DFT results

crystal	case	theory	remark	isotropic ¹¹⁹Sn hyperfine coupling constant A_iso [MHz]	axial component b of the tin-119 hyperfine tensor (A∥ = A_iso + 2b) [MHz]
rutile SnO2	substitutional manganese impurity at the tin site, charge 0, spin 3/2, about D2h symmetry, nucleus: Sn with 6 O at 2.06 to 2.09 Å, 3.69 Å from the atom with the most spin, mean of 4 alike	DD-PBE0 on HSE06 geometries	the isotropic part lacks core polarization	-22.9	-0.79